1. Pt<sub>3</sub>Cd<sub>3</sub>SnSb (Pmm2), at the lattice parameters of Pt<sub>3</sub>Zn<sub>3</sub>SnSb: DFT-PBEsol N(E) within ~0.2 eV of E<sub>F</sub> 0.283 states/eV per atom
2. ordered In<sub>0.75</sub>Ga<sub>0.25</sub>Se, two-dimensional (2D) nanosheet, in-plane ε<sub>xx</sub> = ε<sub>yy</sub> = +2%: revPBE+D3 calculated electronic band gap 1.5 eV